Calculated properties

zinc-blende AlAs (space group F-43m), Al on As's site, net spin 1 μB at charge -1 and 0 μB at charge -2 by r²SCAN (remark: such energies were too low in their lab check) => vertical emission energy if radiative (electron capture at charge -1) 0.15 eV, vertical photoionization energy (electron release from charge -2) 0.61 eV, vertical emission energy if radiative (hole capture at charge -2) 1.20 eV, vertical photoionization energy (hole release from charge -1) 1.66 eV
adsorbed HfF4 on Hf/N-terminated HfN(100) by detailed balance with unit sticking on RPBE//rev-vdW-DF2 (remark: the same calculation in rev-vdW-DF2 missed its lab check on binding energies) => log10 of the desorption rate constant in s⁻¹ (200 °C) -4.0, log10 of the desorption rate constant in s⁻¹ (300 °C) -0.4, log10 of the desorption rate constant in s⁻¹ (400 °C) 2.2
transition state 1 of the aqueous Si(OH)3-NHSiH3 + H3PO4 reaction (Si-N cleavage, silicon nitride cluster model), 1 further explicit water, etchant at 1 mol/L, associative path; at this point: Si-O forms by ωB97M-V/SMD//B3LYP-D4 => Si-N Wiberg bond order (bond to the leaving group) 0.54, intrinsic atomic orbital charge on the central Si 1.90 e, intrinsic atomic orbital charge on the leaving N -0.94 e, Si-O Wiberg bond order (forming bond) 0.10
TMS-functionalized α-cristobalite SiO2(101) with 2.4 O-TMS and 2.4 OH per nm², intact adsorbed Si(nPr)(OMe)3, coverage 0.61 per nm² by r2SCAN on r2SCAN+rVV10 geometries (remark: one of several forms of this termination) => shift of the vacuum level by the adsorbate (relative to the adsorbate-free surface) -0.28 eV
amorphous InGaZnO4 (cooled at 3 K/ps), O atom (bonded to 1 In, 1 Ga and 1 Zn; 2.54 Å from the defect) at interstitial H (charge +1; as a hydroxyl; nearest metals Ga at 2.2 Å, Zn at 2.4 Å, Zn at 2.4 Å, Zn at 2.5 Å and In at 2.7 Å) by r²SCAN (remark: not checked against measurements; a learned potential made the glass; without the cell's charged background, about 0.2 eV higher per unit of positive charge; with the core hole its sign may differ) => initial-state O 1s binding-energy shift (relative to its element's mean in the defect-free film) -0.24 eV, initial-state O 1s binding-energy shift (relative to the same atom without the defect) 0.05 eV
the reaction HCOOH* → COOH* + H* on Mo(110) precovered with 1.7 C6H6 per nm², 1.75 nm² cell by RPBE//rev-vdW-DF2 (remark: the barrier may be too high, as the path starts above the reactants' lowest state; the clean surface's cell may differ in width) => energy of the transition state less that on the clean surface, both relative to the gas 0.02 eV
acid hydrolysis of the Si-O bond in Si(OH)3-OH by aqueous H3O⁺, 4 further explicit waters, etchant at 1 mol/L, associative path by ωB97M-V/C-PCM//B3LYP-D4 (remark: this method missed its lab check; the change with temperature is unreliable; probably too high, as the hydronium must stay beside the bond) => log10 of the Eyring rate per bond in s⁻¹ (80 °C, 1 mol/L of etchant) 0.5, log10 of the Eyring rate per bond in s⁻¹ (160 °C, 1 mol/L of etchant) 0.8
isolated Ru adatom on monolayer WS2 under 1.5% biaxial tensile strain by GGA-PBEsol (remark: the same calculation in r2SCAN+rVV10 missed its lab check on metal adatoms) => adsorption energy from the free atom (negative if bound) -3.517 eV
ruthenium monosilicide (space group Pm-3m), under a constant hydrostatic pressure of 4 GPa, in shear on (110) along [001], other stresses relaxed, stress and strain counted from the hydrostatic state by r²SCAN (remark: past the first instability in r2SCAN) => true shear stress (at 35% shear strain) 18.2 GPa
As dangling bond (backed by one As, one Ga and one In) with Se in place of the As near the interface of Al2O3 on As-terminated In0.5Ga0.5As(001), 0.9 Å into the In0.5Ga0.5As from interface 1, the upper As-terminated (001) face of In0.5Ga0.5As against Al2O3 by HSE (remark: one site in one model; shallow levels aren't counted; includes a wider rearrangement of the stack) => stable charge with the Fermi level at the VBM of In0.5Ga0.5As 0.00 e, stable charge with the Fermi level at the CBM of In0.5Ga0.5As -2 e
CaF2 (space group Fm-3m), interstitial Cu, in the lowest form on its migration path by GGA-PBEsol (remark: a rival form or path lies close; not checked against measurements) => relaxation volume (charge +2, Fermi level at the valence band top) 20.1 Å³, relaxation volume (charge +2, Fermi level at the conduction band bottom) 41.8 Å³
amorphous Ga-Zn oxide (Ga:Zn = 5:1), O atom (bonded to 3 Ga; 3.62 Å from the defect) at an O vacancy (charge 0; the missing O was bonded to 2 Ga and 1 Zn; nearest metals Ga at 1.3 Å, Zn at 1.8 Å, Ga at 2.4 Å, Ga at 2.9 Å and Zn at 3.5 Å) by r²SCAN (remark: such values missed their lab check; a learned potential made the glass) => quadrupole coupling C_Q of ¹⁷O 4.55 MHz, field-gradient asymmetry η 0.22